First-principles data

We ran r²SCAN on IrFeTa6 (No. 200) and found that its maximum local magnetic moment is 2.43 μB, its volume magnetization μ_0M is 0.00 T, its unsigned degree of spin polarisation at E_F is 0.00 % and its ferromagnetic stabilization energy relative to the lowest competing magnetic order is -158 meV per magnetic atom.
We ran r2SCAN+U on Mn8ZnCa7Te8O48 (No. 149) (remark: the magnetic order is undecided) and found that its net magnetic moment μ is 0.00 Bohr magnetons per atom.
We ran r²SCAN on Co2Cu12Te13 (No. 1) and found that its heat of formation is -0.01 eV atom⁻¹.
We ran r²SCAN on the (100) surface of Sc3CoSb2 (Pnma) and found that its work function is 3.87 eV.
When CuCsSiTe2S (No. 20) is calculated with GGA-PBEsol, the net magnetic moment μ is 0.00 Bohr magnetons per atom.
We ran r2SCAN+rVV10 on BeZn2CdS4 (No. 121) and found that its cell volume per atom is 19.1 Å³/atom.
We ran r²SCAN on Pd15Ni6Tc23 (No. 6) and found that its G-modulus is 98 GPa and its modulus of elasticity in tension is 260 GPa.
When Ga2S3 (P21) is calculated with r2SCAN+rVV10, the G-modulus is 19 GPa and the modulus of elasticity in tension is 47 GPa.
When Ba32Y15IrO48F16 (Cm) is calculated with HSE, the calculated band-gap energy is 3.36 eV.
When PaNF (No. 166) is calculated with r²SCAN, the crystal density is 10.05 g cm⁻³, the E_hull (compound itself excluded from the hull) is 7 meV/atom and the cohesive energy of the solid is 6.82 eV atom⁻¹.
We ran r²SCAN on Hf6K3N8 (No. 162) and found that its calculated band-gap energy is 0.00 eV.
When NaGaO2 (Pnma) is calculated with G0W0 with the Bethe-Salpeter equation (from r2SCAN), the calculated optical gap E_opt from G_0W_0 plus the Bethe-Salpeter equation is 4.78 eV, the energy of the lowest-lying direct excitonic state at the G₀W₀+BSE level is 4.79 eV and the calculated exciton binding energy included in the optical gap is 0.55 eV.